According to r2SCAN+rVV10, melt-quenched amorphous Ge46Si17Te10Se27 (remark: a learned potential made the glass) has a density of 4.556 g/cm³, a Young's modulus of 44.2 GPa, a mean coordination of 3.27, a mean bond length of 2.462 Å and a formation energy of -0.0271 eV/atom.

According to r2SCAN with HSE06's shift, melt-quenched amorphous Sn11Ge24Te27Se38 (remark: a learned potential made the glass) has a refractive index at 1550 nm of 3.578.